crystal  case  theory  remark  result
(2×1)-reconstructed Si(100) surface with each dimer atom capped by a single H  band of the antisymmetric Hf-O stretch of O bonded to C and Hf (mixed with the O-C stretch of CH3 bonded to O; one mode per cell) at the reacting site after the step Si-H* + Hf(OMe)4 → Si-Hf(OMe)3* + MeOH, 1.2 nm² surface cell  rev-vdW-DF2  the product may have lower forms  average interatomic distance in the bonds that stretch 1.913 Å
hydroxylated m-HfO2(-111) surface (OH coverage: 2.3 nm⁻² terminal, 2.3 nm⁻² bridging)  band of the O-H stretch of hydrogen-bonded OH bonded to two Hf (the lower in wavenumber of 2 such; one mode per cell) at the reacting site after the step O-H* + MoOCl4 → O-MoOCl3* + HCl, 1.3 nm² surface cell  PBEsol  other bonds also changed, which the equation doesn't show; the product may have lower forms  average interatomic distance in the bonds that stretch 1.002 Å
bare (111)-oriented Cu  band of the symmetric Cu-C stretch of C bonded to three Cu and O (mixed with the motion of the slab's own bonds; skeletal bend at Cu bonded to C and 9 Cu; one mode per cell) at the reacting site after the step Mo(CO)6 → Mo(CO)5* + CO*, 0.9 nm² surface cell  rev-vdW-DF2  the product may have lower forms  average interatomic distance in the bonds that stretch 2.027 Å
hydroxylated α-cristobalite SiO2(101) (single silanols, 4.9 OH/nm²)  band of the Hf-N stretch of NH2 bonded to Hf and N (one mode per cell) at the reacting site after the step O-HfCl3* + N2H4 → O-HfCl2(NHNH2)* + HCl (earlier: HfCl4 binds at O-H and loses Cl as HCl), 1.6 nm² surface cell  r2SCAN+rVV10  the product may have lower forms  average interatomic distance in the bonds that stretch 2.276 Å; bond-projected interatomic force constant in Cartesian coordinates 6.0 eV/Å²
bare (111)-oriented Ir  band of the antisymmetric Ir-O stretch of O bonded to three Ir (2 modes per cell) at the reacting site after the step MoO2Cl2 → MoOCl2* + O*, 1.0 nm² surface cell  rev-vdW-DF2  the product may have lower forms  average interatomic distance in the bonds that stretch 2.061 Å
(0001)-oriented β-Si3N4 with 6.0 NH2 and 6.0 NH surface species per nm²  band of the antisymmetric N-H stretch of weakly hydrogen-bonded NH2 bonded to Hf and Si (one mode per cell) at the reacting site before the step N-HfCl3* + N2H4 → N-HfCl2(NHNH2)* + HCl (earlier: HfCl4 binds at N-H and loses Cl as HCl), 1.5 nm² surface cell  rev-vdW-DF2  -  average interatomic distance in the bonds that stretch 1.023 Å
bare (0001)-oriented Ru  band of the Si-Cl stretch of Cl bonded to Si (mixed with the symmetric Ru-Si stretch of Si bonded to Cl and three Ru; one mode per cell) at the reacting site before the step SiH2Cl* → SiH2* + Cl* (earlier: SiH2Cl2 dissociates at its bond to Cl), 1.0 nm² surface cell  PBEsol  two H had left the Si atom beforehand, which the equation doesn't show  average interatomic distance in the bonds that stretch 2.045 Å
amorphous InGaZnO4 with 6.9 OH per nm²  band of the antisymmetric Zn-O stretch of O bonded to Hf and two Zn (one mode per cell) at the reacting site after the step O-H* + O-HfCl3* → (O)2HfCl2* + HCl (earlier: HfCl4 binds at O-H and loses Cl as HCl), 1.2 nm² cell  r2SCAN+rVV10  one small patch, and a learned potential made the glass; the product may have lower forms  average interatomic distance in the bonds that stretch 1.961 Å; bond-projected interatomic force constant in Cartesian coordinates 5.9 eV/Å²